Crystal & Space group & Method & Result \\
\hline
cubic HfMn$_4$Zn & F$\bar{4}$3m & DFT (r2SCAN) & average volume per atom 15 Å^3/atom \\
rhombohedral Ca$_6$MgNi & R$\bar{3}$m & DFT (r2SCAN) & DOS at the Fermi level 0.64 per eV per atom \\